First-principles data

We ran PET-OMAD-S (machine-learned potential) on LaGaSi [I41md] (remark: without LO-TO splitting) and found that its top optical phonon is 354 cm-1.